First-principles data

Task: estimate the HSE result for Ta3Cr5 (space group P4/mmm).
Answer: computed band gap 0.00 eV

Task: estimate the GGA-PBEsol result for HfCuNi (space group I4mm).
Answer: atomic volume 14.2 Å3/atom

Q: What does LDA give for Ca3MgTe4 (space group Pm-3m) (remark: doubtful: it includes the strain energy of another functional's geometry)?
A: The CaTe–MgTe mixing energy (Fm-3m endmembers as reference) is 30.25 meV per atom.

Q: What does rSCAN give for Pd3Zn (space group P-6m2)?
A: The density of states N(E) averaged over approximately E_F ± 0.2 eV is 0.820 states/eV per atom and the mean Fermi speed is 3.900 10⁵ m/s.